Relaxed structures from a DFT study of the aqueous equilibrium [Ce(C2H4O2)(OH)(H2O)7]³⁺ + C2H3O2⁻ ⇌ [Ce(C2H3O2)2(H2O)6]²⁺ + 2 H2O; ligand, in any protonation state: acetate

They can include metastable forms and fragments. Learned potentials proposed many of the starting structures.

A dissolved species (4 C, 1 Ce, 18 H and 10 O atoms, charge +2, singlet), relaxed in B3LYP-D4 in a continuum of water:
33
pbc="F F F"
Ce -0.112 0.01 -0.039
O 1.046 2.115 -0.422
C 1.316 1.875 -1.642
C 2.016 2.882 -2.495
O 0.937 0.757 -2.115
H 2.523 2.395 -3.337
H 1.252 3.57 -2.896
H 2.723 3.469 -1.894
O 0.157 -2.199 0.909
C -0.504 -1.962 1.973
C -0.758 -3.033 2.982
O -0.966 -0.788 2.122
H -1.68 -3.561 2.683
H -0.914 -2.6 3.978
H 0.067 -3.759 2.991
O -1.447 1.72 1.181
O -2.405 -1.047 -0.15
O -0.337 -1.607 -1.926
O -1.636 1.38 -1.561
O 2.265 -0.766 -0.321
O 1.356 0.579 1.915
H 2.474 -1.07 -1.22
H -3.034 -0.677 0.491
H 1.999 1.277 1.707
H 0.372 -1.547 -2.586
H -2.564 1.401 -1.278
H -1.192 2.641 1.005
H -2.838 -0.977 -1.016
H -1.436 1.615 2.146
H -1.648 1.071 -2.481
H 2.486 -1.507 0.267
H -0.394 -2.542 -1.671
H 0.874 0.885 2.7

A dissolved species (4 C, 1 Ce, 20 H and 11 O atoms, charge +2, singlet), relaxed in B3LYP-D4 in a continuum of water:
36
pbc="F F F"
Ce -0.479 -0.39 0.166
O 1.466 -0.493 -0.922
C 2.74 -0.713 -0.789
C 3.497 -0.937 -2.069
O 3.294 -0.736 0.323
H 4.563 -1.102 -1.874
H 3.364 -0.064 -2.726
H 3.069 -1.808 -2.592
O -0.237 1.821 0.26
C -0.86 2.96 0.185
C -0.001 4.184 0.343
O -2.086 3.031 -0.006
H -0.603 5.098 0.29
H 0.528 4.132 1.308
H 0.764 4.189 -0.449
O -0.727 -2.16 -1.655
O 0.512 -2.502 1.127
O -2.798 0.496 0.104
O -1.29 -0.13 2.536
O 1.311 0.051 1.888
O -2.219 -2.256 0.616
O -1.003 0.532 -2.121
H 0.114 -2.49 -2.011
H -1.194 -2.933 -1.294
H 1.481 -2.49 1.199
H 0.302 -3.294 0.606
H -2.697 1.493 0.044
H -3.333 0.327 0.896
H -2.112 -0.598 2.753
H -0.63 -0.43 3.182
H 2.163 -0.216 1.435
H 1.38 1.007 2.038
H -3.157 -2.011 0.57
H -2.112 -2.717 1.464
H -1.415 -0.148 -2.678
H -1.599 1.298 -2.148

A dissolved species (4 C, 1 Ce, 16 H and 9 O atoms, charge +2, singlet), relaxed in B3LYP-D4 in a continuum of water:
30
pbc="F F F"
Ce -0.173 -0.252 0.388
O 0.811 1.472 -0.987
C 0.659 2.383 -0.113
C 0.998 3.808 -0.398
O 0.165 2.034 1.011
H 1.738 3.88 -1.204
H 1.354 4.307 0.514
H 0.071 4.311 -0.723
O 1.354 -1.432 -1.034
C 0.529 -1.524 -2
C 0.908 -2.151 -3.299
O -0.632 -1.022 -1.821
H 1.26 -1.345 -3.965
H 1.725 -2.871 -3.159
H 0.034 -2.626 -3.766
O 2.086 -0.024 1.397
O -2.117 1.084 -0.399
O -2.155 -1.781 0.55
O 0.296 -2.278 1.736
O -1.19 0.236 2.586
H 2.119 0.353 2.292
H 2.642 -0.821 1.417
H -2.716 0.608 -0.999
H -2.677 1.427 0.317
H -2.591 -1.944 -0.304
H -2.856 -1.471 1.148
H 0.884 -2.196 2.506
H -0.479 -2.784 2.031
H -1.113 -0.453 3.268
H -0.934 1.072 3.009

A dissolved species (4 C, 1 Ce, 14 H and 8 O atoms, charge +2, singlet), relaxed in B3LYP-D4 in a continuum of water:
27
pbc="F F F"
Ce -0.266 -0.189 -0.306
O 1.9 -0.719 0.507
C 1.471 -1.338 1.538
C 2.401 -1.893 2.561
O 0.204 -1.429 1.669
H 2.553 -1.113 3.327
H 1.957 -2.771 3.048
H 3.373 -2.134 2.112
O -0.72 2.084 -0.903
C -0.351 2.541 0.227
C -0.354 4.001 0.527
O 0.052 1.688 1.091
H -1.033 4.536 -0.149
H -0.622 4.172 1.579
H 0.672 4.376 0.372
O -0.269 -2.467 -1.194
O -1.887 -0.128 -2.17
O 1.21 0.055 -2.224
O -2.396 -0.727 0.707
H -3.163 -0.902 0.136
H -0.269 -2.574 -2.161
H 0.8 0.081 -3.105
H -1.908 -0.879 -2.785
H -2.45 -1.347 1.454
H 1.974 -0.542 -2.292
H -1.917 0.677 -2.714
H -0.961 -3.06 -0.853

A dissolved species (4 C, 1 Ce, 18 H and 10 O atoms, charge +2, singlet), relaxed in B3LYP-D4 in a continuum of water:
33
pbc="F F F"
Ce -0.073 0.759 0.158
O -0.013 -0.492 -1.661
C 0.727 -0.815 -2.687
C 0.324 -2.07 -3.409
O 1.701 -0.13 -3.032
H 0.957 -2.238 -4.289
H 0.412 -2.921 -2.715
H -0.733 -1.997 -3.707
O -0.531 -0.95 1.481
C -0.081 -2.057 2.005
C -1.084 -2.865 2.779
O 1.1 -2.412 1.87
H -0.622 -3.766 3.199
H -1.505 -2.243 3.584
H -1.914 -3.141 2.11
O -1.559 1.746 1.927
O 1.581 1.867 -1.301
O -2.448 0.469 -0.547
O -0.799 3.047 -0.533
O 1.323 2.042 1.762
O 2.063 -0.39 0.483
H 1.868 -1.241 0.976
H 2.419 2.081 -0.86
H 2.266 2.127 1.543
H -1.499 1.29 2.783
H -3.078 1.093 -0.15
H -1.75 3.172 -0.692
H 1.017 2.932 2.001
H 1.79 1.199 -2.018
H -1.437 2.69 2.121
H 2.528 -0.63 -0.335
H -0.344 3.346 -1.338
H -2.606 0.498 -1.505

A dissolved species (4 C, 1 Ce, 20 H and 11 O atoms, charge +2, singlet), relaxed in B3LYP-D4 in a continuum of water:
36
pbc="F F F"
Ce 0.481 -0.058 -0.023
O 0.207 0.968 1.975
C -0.711 1.43 2.767
C -0.241 1.898 4.116
O -1.908 1.477 2.424
H 0.539 2.663 3.985
H 0.219 1.05 4.648
H -1.073 2.303 4.706
O -0.735 -0.841 -1.736
C -1.211 -0.59 -2.918
C -2.259 -1.544 -3.419
O -0.828 0.383 -3.59
H -1.868 -2.572 -3.379
H -2.565 -1.293 -4.442
H -3.131 -1.499 -2.746
O 2.408 -0.909 -1.386
O 0.961 1.405 -1.96
O -1.332 1.62 -0.23
O 2.337 1.617 0.334
O 2.036 -1.124 1.655
O -1.486 -1.103 1.15
O 0.623 -2.605 -0.112
H 2.332 -1.858 -1.582
H 2.516 -0.461 -2.241
H 0.83 2.346 -1.763
H 0.306 1.163 -2.679
H -1.991 1.467 -0.925
H -1.816 1.643 0.631
H 3.085 1.539 -0.281
H 2.722 1.6 1.225
H 2.423 -0.501 2.29
H 2.784 -1.615 1.276
H -2.029 -0.419 1.586
H -2.081 -1.57 0.541
H -0.1 -2.966 -0.65
H 0.555 -3.043 0.752

A dissolved species (4 C, 1 Ce, 16 H and 9 O atoms, charge +2, singlet), relaxed in B3LYP-D4 in a continuum of water:
30
pbc="F F F"
Ce -0.116 -0.312 0.405
O 0.112 1.777 -0.777
C 0.027 2.488 0.274
C 0.047 3.979 0.21
O -0.109 1.873 1.383
H 0.435 4.402 1.146
H 0.633 4.32 -0.654
H -0.994 4.321 0.079
O 1.17 -0.813 -1.565
C 0.143 -1.019 -2.288
C 0.257 -1.367 -3.733
O -0.997 -0.886 -1.725
H 0.205 -0.426 -4.307
H -0.582 -2.004 -4.043
H 1.22 -1.85 -3.941
O 1.062 -2.483 0.775
O 0.04 -0.434 2.869
O 2.259 0.305 0.812
O -1.657 -2.141 1.075
O -2.416 0.626 0.363
H 2.524 0.269 1.746
H -1.537 -2.996 0.627
H -3.079 0.113 -0.129
H 0.998 -2.874 1.662
H 0.593 0.228 3.317
H 0.257 -1.291 3.273
H -2.815 0.826 1.226
H 2.917 -0.221 0.328
H 2.01 -2.463 0.562
H -2.607 -1.944 1.031

A dissolved species (4 C, 1 Ce, 18 H and 10 O atoms, charge +2, singlet), relaxed in B3LYP-D4 in a continuum of water:
33
pbc="F F F"
Ce -0.037 -0.806 0.06
O 1.664 0.912 0.06
C 1.859 2.079 -0.317
C 3.166 2.771 -0.118
O 0.943 2.775 -0.937
H 3.006 3.823 0.154
H 3.707 2.751 -1.079
H 3.764 2.252 0.641
O -0.909 0.952 1.556
C -1.968 0.306 1.823
C -2.933 0.782 2.863
O -2.171 -0.791 1.2
H -3.962 0.516 2.583
H -2.692 0.265 3.807
H -2.836 1.864 3.021
O -1.2 1.25 -1.225
O 0.74 -1.42 1.876
O 2.101 -2.063 -0.557
O -0.558 -3.267 0.248
O -1.849 -1.699 -1.53
O 0.598 -0.512 -2.427
H -2.738 -1.56 -1.165
H 1.336 0.107 -2.553
H 2.69 -1.607 -1.179
H 0.668 -2.248 2.376
H -2.011 1.62 -0.84
H 0.174 -3.851 0.504
H -1.407 1.045 -2.152
H -0.911 -3.622 -0.585
H -1.855 -1.266 -2.399
H 0.1 2.24 -1.067
H 2.646 -2.263 0.221
H 0.874 -1.335 -2.863

A dissolved species with 12 outer waters (4 C, 1 Ce, 42 H and 22 O atoms, charge +2, singlet), relaxed in B3LYP-D4 in a continuum of water:
69
pbc="F F F"
Ce 0.515 -0.686 0.566
O 1.326 1.605 0.181
C 1.892 1.382 -0.941
C 2.686 2.454 -1.617
O 1.786 0.223 -1.431
H 2.831 2.222 -2.68
H 2.194 3.428 -1.493
H 3.671 2.506 -1.125
O 1.075 -2.719 1.827
C 0.157 -2.579 2.697
C -0.075 -3.62 3.747
O -0.577 -1.548 2.623
H -0.754 -4.38 3.322
H -0.556 -3.182 4.631
H 0.867 -4.116 4.017
O -1.263 0.813 1.472
O -1.407 -2.214 0.155
O 1.023 -2.391 -1.069
O -0.931 0.232 -1.276
O 3.011 -0.945 0.723
O 1.496 0.179 2.707
H 3.403 -1.341 -0.09
H -2.214 -1.857 0.594
H 2.024 1.009 2.612
H 1.922 -2.408 -1.462
H -1.905 0.057 -1.257
H -1.304 1.733 1.101
H -1.641 -2.309 -0.796
H -1.128 0.947 2.445
H -0.625 -0.158 -2.137
H 3.256 -1.53 1.457
H 0.543 -3.228 -1.307
H 0.783 0.43 3.335
O -2.22 -2.454 -2.57
H -1.577 -1.915 -3.074
H -2.908 -1.807 -2.304
O -0.592 1.384 4.027
H -1.155 1.327 4.813
H -0.392 2.34 3.876
O -3.492 -0.769 1.219
H -2.811 -0.095 1.45
H -4.039 -0.902 2.007
O 0.131 3.822 3.054
H -0.04 4.703 3.421
H -0.331 3.796 2.184
O -0.833 2.876 -2.022
H -0.905 1.931 -1.738
H -1.71 3.096 -2.372
O -3.617 -0.322 -1.438
H -3.831 -0.45 -0.484
H -4.216 0.364 -1.766
O -0.441 -4.525 -1.813
H -1.193 -3.995 -2.149
H -0.09 -4.988 -2.589
O 0.335 1.827 -4.404
H -0.116 2.202 -5.176
H -0.035 2.309 -3.631
O 3.596 -1.834 -1.808
H 4.353 -2.176 -2.308
H 3.359 -0.975 -2.201
O 2.604 2.687 2.354
H 2.303 2.512 1.437
H 1.843 3.18 2.731
O -0.213 -0.751 -3.703
H -0.022 0.147 -4.076
H 0.652 -1.177 -3.6
O -1.28 3.413 0.681
H -2.159 3.821 0.713
H -1.04 3.387 -0.276

A dissolved species with 12 outer waters (4 C, 1 Ce, 42 H and 22 O atoms, charge +2, singlet), relaxed in B3LYP-D4 in a continuum of water:
69
pbc="F F F"
Ce 0.396 0.458 -0.048
O 1.61 2.572 -0.607
C 1.794 2.281 -1.831
C 2.422 3.258 -2.772
O 1.385 1.149 -2.234
H 2.874 2.74 -3.628
H 1.624 3.922 -3.145
H 3.164 3.876 -2.249
O 0.634 -1.692 1.136
C -0.007 -1.37 2.193
C -0.238 -2.386 3.265
O -0.447 -0.189 2.272
H -0.96 -3.125 2.881
H -0.64 -1.923 4.175
H 0.699 -2.918 3.48
O -0.777 2.332 1.112
O -1.846 -0.638 0.005
O 0.259 -1.262 -1.811
O -1.191 1.693 -1.515
O 2.737 -0.274 -0.387
O 1.914 1.066 1.826
H 2.88 -0.592 -1.308
H -2.493 -0.029 0.437
H 2.692 1.551 1.509
H 1.088 -1.291 -2.348
H -2.115 1.667 -1.221
H -0.683 3.203 0.642
H -2.208 -0.852 -0.886
H -0.403 2.492 2.018
H -1.18 1.442 -2.475
H 3.007 -1.046 0.176
H 0.169 -2.185 -1.441
H 1.491 1.636 2.516
O 0.429 2.593 3.512
H -0.2 2.11 4.112
H 0.63 3.447 3.921
O -2.408 -1.485 -2.538
H -2.873 -0.993 -3.232
H -1.451 -1.324 -2.673
O -2.54 -4.051 -1.456
H -3.191 -4.046 -0.737
H -2.628 -3.17 -1.885
O 2.765 -1.619 -2.785
H 3.177 -1.564 -3.66
H 2.867 -2.549 -2.469
O -0.668 1.111 -4.1
H -0.916 0.224 -4.405
H 0.236 1.011 -3.738
O 0.062 -3.701 -0.713
H 0.109 -3.282 0.168
H -0.888 -3.921 -0.883
O -1.318 0.922 4.671
H -1.085 0.397 3.874
H -2.248 1.206 4.501
O -3.308 1.327 1.256
H -3.923 1.794 0.67
H -2.459 1.833 1.21
O 2.699 -3.994 -1.444
H 1.734 -4.077 -1.268
H 3.004 -4.876 -1.705
O 3.251 -2.598 0.945
H 3.193 -3.174 0.151
H 2.32 -2.521 1.236
O -3.918 1.583 3.951
H -4.174 2.504 4.114
H -3.782 1.525 2.975
O -0.149 4.681 -0.063
H 0.639 4.196 -0.383
H -0.639 4.916 -0.866

A dissolved species with 12 outer waters (4 C, 1 Ce, 40 H and 21 O atoms, charge +2, singlet), relaxed in B3LYP-D4 in a continuum of water:
66
pbc="F F F"
Ce -0.062 0.072 -1.164
O 1.202 1.783 -2.388
C 1.278 2.579 -1.403
C 1.947 3.911 -1.51
O 0.748 2.208 -0.303
H 2.413 4.043 -2.494
H 2.699 4.006 -0.713
H 1.192 4.697 -1.346
O 1.301 -1.179 -2.734
C 0.501 -0.993 -3.705
C 0.798 -1.51 -5.074
O -0.557 -0.318 -3.474
H 1.296 -0.701 -5.635
H 1.477 -2.371 -5.027
H -0.132 -1.766 -5.599
O 2.231 -0.144 -0.301
O -1.71 1.827 -1.605
O -2.325 -0.939 -1.148
O 0.034 -2.219 -0.312
O -0.423 0.29 1.273
H 2.269 0.184 0.627
H 2.498 -1.095 -0.227
H -2.466 1.523 -2.169
H -2.092 2.078 -0.72
H -2.408 -1.924 -1.07
H -2.899 -0.6 -0.41
H 0.947 -2.521 -0.047
H -0.551 -2.338 0.464
H -0.853 -0.52 1.642
H 0.423 0.417 1.755
O -1.862 -1.988 1.831
H -2.676 -1.448 1.702
H -1.902 -2.33 2.737
O -2.481 2.19 0.957
H -2.399 3.107 1.321
H -1.679 1.71 1.251
O -3.789 -0.185 0.997
H -3.535 0.763 1.099
H -4.756 -0.214 0.955
O -3.638 0.6 -3.09
H -3.353 -0.164 -2.546
H -4.555 0.77 -2.827
O 0.62 3.843 1.97
H 0.569 3.223 2.733
H 0.691 3.265 1.178
O 2.122 0.447 2.426
H 2.851 1.073 2.561
H 2.456 -0.436 2.722
O -2.86 -3.525 -0.477
H -2.567 -3.326 0.433
H -2.272 -4.235 -0.777
O 2.95 -2.113 2.992
H 2.391 -2.591 3.627
H 3.852 -2.196 3.342
O 0.485 2.048 4.125
H -0.407 1.673 4.18
H 1.019 1.355 3.685
O 2.566 -2.74 0.302
H 2.775 -2.671 1.26
H 3.101 -3.477 -0.08
O -1.952 4.718 1.825
H -0.99 4.488 1.919
H -2.245 4.958 2.717
O 3.985 -4.748 -0.888
H 4.947 -4.684 -0.776
H 3.762 -5.638 -0.57

A dissolved species with 12 outer waters (4 C, 1 Ce, 40 H and 21 O atoms, charge +2, singlet), relaxed in B3LYP-D4 in a continuum of water:
66
pbc="F F F"
Ce 0.636 -0.271 -0.729
O 1.648 1.165 -2.477
C 1.387 2.223 -1.833
C 1.764 3.578 -2.341
O 0.792 2.105 -0.709
H 2.161 3.523 -3.362
H 2.526 4.004 -1.669
H 0.885 4.24 -2.304
O 2.397 -1.602 -1.846
C 1.594 -2.121 -2.674
C 2.043 -3.092 -3.718
O 0.366 -1.767 -2.604
H 2.017 -2.579 -4.694
H 3.063 -3.442 -3.519
H 1.342 -3.937 -3.769
O 2.799 0.357 0.122
O -1.168 0.691 -2.11
O -1.538 -1.546 -0.254
O 1.263 -1.963 0.877
O -0.26 0.566 1.396
H 2.772 0.984 0.893
H 3.424 -0.364 0.396
H -1.775 0.012 -2.469
H -1.731 1.395 -1.679
H -1.939 -1.791 -1.121
H -2.184 -0.923 0.158
H 1.744 -1.584 1.658
H 0.52 -2.508 1.252
H -0.255 -0.03 2.192
H -0.055 1.486 1.724
O -0.352 -1.104 3.536
H -0.996 -0.901 4.23
H -0.658 -1.935 3.103
O -2.638 2.522 -0.839
H -2.984 1.897 -0.163
H -3.42 2.855 -1.343
O -2.333 -1.762 -2.863
H -2.986 -2.254 -3.382
H -1.449 -2.055 -3.16
O 2.396 -0.875 3.144
H 1.503 -0.962 3.54
H 2.497 0.086 2.967
O -2.983 0.465 0.953
H -2.083 0.641 1.309
H -3.56 0.343 1.722
O -0.911 -3.186 1.86
H -1.38 -2.822 1.079
H -1.014 -4.168 1.843
O 2.686 1.834 2.357
H 1.882 2.403 2.361
H 3.429 2.403 2.61
O -4.723 3.519 -2.32
H -5.304 4.116 -1.822
H -5.32 2.839 -2.672
O -1.125 4.436 0.423
H -1.732 5.095 0.792
H -1.704 3.778 -0.038
O 0.23 3.042 2.287
H -0.187 3.214 3.145
H -0.254 3.614 1.627
O -1.118 -5.918 1.909
H -2.007 -6.258 1.719
H -0.548 -6.349 1.253
O 4.488 -1.466 1.211
H 3.946 -1.544 2.018
H 4.472 -2.352 0.816
